DFT results

Q: What does GGA-PBEsol give for TlInNP (R3m, rhombohedral) (under an applied pressure of 6 GPa)?
A: The a is 3.750 angstrom, the unit-cell edge length c is 19.27 angstrom, the volumetric mass density is 7.731 g/cc, the average nearest-neighbor distance is 2.281 angstrom, the min. P–1NN distance is 2.468 angstrom and the longest P bond length in the first coordination shell is 2.500 angstrom.

Q: What does GGA-PBE give for the tungsten molybdenum oxide WMoO6 (P4mm, tetragonal) (under an applied pressure of 4.5 GPa)?
A: The a is 5.303 angstrom, the unit-cell edge length c is 3.963 angstrom, the volumetric mass density is 5.598 g/cc, the average nearest-neighbor distance is 1.818 angstrom, the min. O–1NN distance is 1.718 angstrom and the longest O bond length in the first coordination shell is 1.901 angstrom.

Task: estimate the GGA-PBEsol result for Hf2Zr2C3N (R-3m, rhombohedral) (+2.4% (0001) biaxial strain).
Answer: a 3.343 angstrom, unit-cell edge length c 31.48 angstrom, volumetric mass density 9.639 g/cc, average nearest-neighbor distance 2.316 angstrom, min. C–1NN distance 2.304 angstrom and longest C bond length in the first coordination shell 2.357 angstrom

Task: estimate the r²SCAN result for LaTaN2O (Fmmm, orthorhombic) (uniaxial strain ε = +2% along [010]).
Answer: a 7.886 angstrom, unit cell dimension b 8.193 angstrom, unit-cell edge length c 8.231 angstrom, volumetric mass density 9.090 g/cc, average nearest-neighbor distance 2.151 angstrom and min. Ta–1NN distance 2.031 angstrom

Task: estimate the DFT-LDA result for Co3NiSi4 (R3) (-1.2% uniaxial strain along [0001]).
Answer: a 6.199 angstrom, unit-cell edge length c 7.512 angstrom, volumetric mass density 6.931 g/cc, average nearest-neighbor distance 2.293 angstrom, min. Ni–1NN distance 2.305 angstrom and longest Ni bond length in the first coordination shell 2.685 angstrom

In the lab, InPS4 (tetragonal, I-4) at ambient pressure shows a = 5.59 Å and a density of 3.16 g/cm³.
Q: What does GGA-PBE give for InPS4 (I-4, tetragonal) (under an applied pressure of 1 GPa)?
A: The a is 5.709 angstrom, the unit-cell edge length c is 9.098 angstrom, the volumetric mass density is 3.069 g/cc, the average nearest-neighbor distance is 2.132 angstrom, the min. P–1NN distance is 2.056 angstrom and the longest P bond length in the first coordination shell is 2.056 angstrom.

Task: estimate the GGA-PBEsol result for GeSi2O6 (C222) (at 3 GPa).
Answer: a 5.134 angstrom, unit cell dimension b 8.951 angstrom, unit-cell edge length c 5.674 angstrom, volumetric mass density 2.863 g/cc, average nearest-neighbor distance 1.632 angstrom and min. Si–1NN distance 1.614 angstrom

Task: estimate the GGA-PBEsol result for the potassium lanthanum titanium oxide KLaTi2O6 (P4/mmm, tetragonal).
Answer: a 3.886 angstrom, unit-cell edge length c 7.805 angstrom, volumetric mass density 5.208 g/cc, average nearest-neighbor distance 2.092 angstrom, min. K–1NN distance 2.748 angstrom and longest K bond length in the first coordination shell 2.874 angstrom

Task: estimate the GGA-PBE result for PtNi3Si4 (Pmc21) (+2% uniaxial strain along [100]).
Answer: a 3.457 angstrom, unit cell dimension b 11.41 angstrom, unit-cell edge length c 5.291 angstrom, volumetric mass density 7.696 g/cc, average nearest-neighbor distance 2.318 angstrom and min. Ni–1NN distance 2.285 angstrom

Task: estimate the PBE+U result for the rubidium cobalt tin fluoride RbCoSnF7 (Cmcm, orthorhombic).
Answer: a 6.516 angstrom, unit cell dimension b 10.99 angstrom and unit-cell edge length c 8.303 angstrom

As measured, ZnO (P63mc) has a = 3.25, c = 5.206 Å and a density of 5.66 g/cm³ (hexagonal).
Task: estimate the PBE+D3(BJ) result for zinc oxide (ZnO).
Answer: a 3.263 angstrom, unit-cell edge length c 5.269 angstrom, volumetric mass density 5.564 g/cc, average nearest-neighbor distance 1.989 angstrom and minimum Zn–neighbor distance d_min 1.989 angstrom

Task: estimate the GGA-PBEsol result for the Fe-Co compound Fe2Co (Fmmm, orthorhombic) (-0.75% (010) biaxial strain).
Answer: a 2.768 angstrom, unit cell dimension b 3.989 angstrom, unit-cell edge length c 11.78 angstrom, volumetric mass density 8.710 g/cc, average nearest-neighbor distance 2.396 angstrom and min. Co–1NN distance 2.396 angstrom

Task: estimate the GGA-PBEsol result for PtNi3GeSi3 (Pm, monoclinic) (+4.5% (010) biaxial strain).
Answer: a 5.504 angstrom, unit cell dimension b 3.196 angstrom, unit-cell edge length c 5.989 angstrom, volumetric mass density 8.323 g/cc, average nearest-neighbor distance 2.341 angstrom and min. Ge–1NN distance 2.328 angstrom

Task: estimate the r²SCAN result for the tantalum tungsten molybdenum nitride Ta4WMo3N8 (C2/m, monoclinic) (+1.5% (010) biaxial strain).
Answer: a 11.75 angstrom, unit cell dimension b 5.767 angstrom, unit-cell edge length c 5.006 angstrom, volumetric mass density 12.80 g/cc, average nearest-neighbor distance 2.209 angstrom and min. Mo–1NN distance 2.218 angstrom

Task: estimate the GGA-PBEsol result for In4PAs3 (Amm2).
Answer: a 4.269 angstrom, unit cell dimension b 8.541 angstrom, unit-cell edge length c 12.06 angstrom, volumetric mass density 5.401 g/cc and average nearest-neighbor distance 2.594 angstrom

Task: estimate the GGA-PBEsol result for Ge3Si3C2 (Pmm2, orthorhombic) (+3.6% (001) biaxial strain).
Answer: a 3.540 angstrom, unit cell dimension b 3.707 angstrom, unit-cell edge length c 19.75 angstrom, volumetric mass density 4.181 g/cc, average nearest-neighbor distance 2.132 angstrom and min. Ge–1NN distance 2.126 angstrom